At the r2SCAN shifted to the HSE06 gap level, CaAl2Si2O8 in P-1 shows a zero-frequency electronic refractive index of 1.56, a high-frequency dielectric constant of 2.43, a 589 nm refractive index of 1.57, a Δn (long-wavelength limit) of 0.021, an optical birefringence at 589 nm of 0.021 and an Abbe value of 74. In experiments on CaAl2Si2O8 (anorthite, P-1), the refractive index is 1.58 (average index) and the size of the birefringence is 0.013 (single crystal, at 589 nm).

At the r2SCAN meta-GGA level, Ag4TiS4 in I-42m shows an electron effective mass for density of states calculations of 1.5 m0, an effective density of states in the conduction band at room temperature of 4.7e+19 cm⁻³, a spacing of the two lowest CBs of 0.42 eV, an effective hole mass of 1.3 m0, a m*_DOS,h of 3.5 m0 and an effective DOS N_v (T = 300 K) of 1.6e+20 cm⁻³.

At the r2SCAN meta-GGA level, KSi2BO6 in P212121 shows a Pugh's ratio B/G of 1.17, a compressional wave velocity of 6.92 km/s, a sound velocity v_T (shear mode) of 4.37 km/s, a mean acoustic wave velocity of 4.81 km/s, a Θ_D of 621 K and an amorphous limit of the lattice thermal conductivity of 1.6 W m-1 K-1.

According to r2SCAN meta-GGA, HfFe3Ge2 in P63/mmc has a reflectivity at 450 nm of 47 %, a reflectivity at 550 nm of 52 %, a reflectivity at 633 nm of 58 % and a reflectivity at 650 nm of 59 %.

According to r2SCAN meta-GGA, Pd9Pt2Bi in P4/mmm has an avg. Bader charge (Pd) of -0.03 e, an avg. Bader charge (Pt) of -0.24 e and an avg. Bader charge (Bi) of 0.71 e.

At the r2SCAN+rVV10 level, CsRbEu2Sb2 in P4mm shows an E_above_hull of 19 meV per atom, a cohesive energy of the solid of 2.94 eV per atom, a mass density of 4.81 g/cm^3 and a formation enthalpy with spin-orbit coupling of -0.940 eV per atom.

According to r2SCAN meta-GGA, LaAlGe in I41md has an average imaginary part of the interband relative permittivity (800–2500 nm) of 38.

At the HSE06 hybrid DFT level, Na3UI2Br6 in C2/m shows a maximum absolute local magnetic moment on U (atomic-sphere integration) of 1.20 μ_B.

According to r2SCAN meta-GGA, CaPt4Ge2 in P42/mnm has a DOS at the Fermi level (SOC included) of 0.40 per eV per atom.

According to r2SCAN meta-GGA, La4ZnGa3 in I4/mmm has an unscreened free-electron (Drude) plasma energy of 2.91 eV, a smallest principal Drude plasma energy ħω_p of 2.84 eV, a lowest bulk plasmon energy of 12.34 eV, a localized surface plasmon resonance quality factor −ε_1/ε_2 at 633 nm of 0.07, a fraction of incident sunlight absorbed by an opaque specimen of 39 % and a VLT (10 nm film) of 18 %.

According to r2SCAN meta-GGA, CrNi2Ir in I-4m2 has a DOS at the Fermi level (SOC included) of 0.82 per eV per atom and a cohesive energy including spin-orbit coupling of 4.84 eV per atom.

According to r2SCAN+rVV10, Y3FeTe in P21/m has a maximum integrated spin magnetization within an atomic sphere of 2.56 μ_B.

At the r2SCAN meta-GGA level, Cu2PdSnSe4 in I-42m shows a partial DOS of Cu 3d states at E_F per eV and Cu atom of 0.41, a partial DOS of Pd 4d states at E_F per eV and Pd atom of 1.48, a partial DOS of Sn 5s states at E_F per eV and Sn atom of 0.046, a partial DOS of Sn 5p states at E_F per eV and Sn atom of 0.14 and a partial DOS of Se 4p states at E_F per eV and Se atom of 0.68.

According to r2SCAN meta-GGA, Tl2BiW3O12 in R-3m has a maximum ρλ over the transport axes of 178 ×10⁻¹⁶ Ω m² and a charge-current spin polarization P_j of 17 %.

At the r2SCAN+rVV10 level, CaLaY2Se4 in P2/m shows a colour parameter L* of 59, an a* of 11, a b* of 45 and a CIELAB chroma of 47.

At the r2SCAN+U level, BaCu2(TeO3)2Cl2 in P21 shows a ΔH_f of -1.5 eV per atom.

At the r2SCAN meta-GGA level, Hf2ZrNi4P4 in Pm shows a density of states at the Fermi energy of 0.18 per eV per atom.

According to r2SCAN+rVV10, (H3O)AsF6 in P-1 has a Pugh's ratio B/G of 1.40, a compressional wave velocity of 3.46 km/s, a sound velocity v_T (shear mode) of 2.10 km/s, a mean acoustic wave velocity of 2.32 km/s, a Θ_D of 324 K and an amorphous limit of the lattice thermal conductivity of 0.94 W m-1 K-1.

According to r2SCAN meta-GGA, Ho2Ni3Si5 in Ibam (remark: metallic, and in good metals electrons carry most of the heat) has a Pugh's ratio B/G of 1.75, a compressional wave velocity of 5.96 km/s, a sound velocity v_T (shear mode) of 3.40 km/s, a mean acoustic wave velocity of 3.78 km/s, a Θ_D of 459 K and an amorphous limit of the lattice thermal conductivity of 1.2 W m-1 K-1.

At the r2SCAN+rVV10 level, Rb3InNp2S6 in C2/m shows a d_NN(In–S) of 2.71 angstrom, a d_NN(Np–S) of 2.83 angstrom and a d_NN(Rb–S) of 3.29 angstrom.

At the r2SCAN meta-GGA level, Ti4Ir7Si6 in Im-3m shows an imaginary part of the interband dielectric function at 0.5 eV of 2.2, an imaginary part of the interband dielectric function at 0.75 eV of 2.3, an imaginary part of the interband dielectric function at 1 eV of 12, an imaginary part of the interband dielectric function at 1.25 eV of 27, an imaginary part of the interband dielectric function at 1.5 eV of 15 and an imaginary part of the interband dielectric function at 2 eV of 28.

According to r2SCAN meta-GGA, Gd6NpO12 in R-3 has an electron effective mass for density of states calculations of 22 m0, an effective density of states in the conduction band at room temperature of 2.6e+21 cm⁻³, a ΔE to next CB (same spin) of 0.00 eV, an exchange splitting between the conduction band minima of the two spin channels of 0.09 eV, a m*_DOS,h of 17 m0 and an effective DOS N_v (T = 300 K) of 1.8e+21 cm⁻³.

At the r2SCAN meta-GGA level, CrIr3 in Pm-3m shows a density of states at the Fermi energy of 0.70 per eV per atom.

At the r2SCAN meta-GGA level, ReO3-type molybdenum(VI) oxide in Pm-3m shows a mean atoms-in-molecules (AIM) basin volume for Mo of 8.4 Å³ and a mean atoms-in-molecules (AIM) basin volume for O of 14.6 Å³.